First-principles data

Crystal & Space group & System & Theory & Remark & ¹¹⁵In isotropic hyperfine constant [MHz] & b(¹¹⁵In) (A∥ = a + 2b) [MHz] \\
\hline
bixbyite In2O3 & Ia-3, #206 & technetium incorporated on the indium sublattice (Tc_In), charge +2, spin 1, on the In site with 6 O at a mean 2.19 Å, about C2 symmetry, nucleus: In with 6 O at 2.15 to 2.34 Å, 3.4 Å from the atom with the most spin, mean of 2 alike & hybrid DFT (HSE06) & the isotropic part lacks core polarization & 57.1 & 1.79 \\